PBEsol gives the (1 0 1) facet of Ti4WMn5 (space group P4/mmm) (11.6 Å thick layer) a surface energy of 3.03 J/m².

r2SCAN predicts that Ta2Ti5WMo4 (space group I4/mmm) has a V/N of 16.3 A^3/atom.

r2SCAN+D3(BJ) gives a neutral scandium vacancy (site 3 of 3) in Sc5Ag4In (space group P4/mmm) (supercell size: 40 atoms, reference: pure elements) (remark: doubtful: it includes the strain energy of another functional's geometry) a formation energy E_f of 1.87 eV.

r2SCAN gives a (10-10) slab of Mn3Cu4Ge2 (roughly 12 angstroms thick, using the ordered phase's crystallographic axes, outermost copper atoms replaced by gold) a vacuum work function of 4.51 eV.

SOGGA predicts that Sr2SbBr (space group I4_1/amd) has an elastic stiffness c33 of 45.29 GPa, an elastic stiffness c44 of 11.74 GPa, a Poisson's ratio (Hill) of 0.240, an isotropic aggregate V_P of 3.390 km s⁻¹, an aggregate shear-wave velocity V_S of 1.983 km s⁻¹ and a θ_D from the mean sound velocity of 201.0 K.

PET-MAD-S 1.6 (machine-learned potential) predicts that a neutral zinc vacancy in YZnGa2 (space group P4/mmm) (supercell size: 32 atoms, reference: pure elements) has a formation energy E_f of 0.86 eV.

PBEsol predicts that BaSrPt (space group F-43m) has an isotropic shear modulus μ (Hill approximation) of 8.57 GPa, a VRH-averaged elastic modulus E of 23.61 GPa, an elastic stiffness c11 of 71.71 GPa, an elastic stiffness c12 of 12.54 GPa, an elastic stiffness c44 of 2.43 GPa and a Poisson's ratio (Hill) of 0.378.

r2SCAN gives MgCu6Zn6 (space group P6/mmm) a V/N of 13.5 A^3/atom.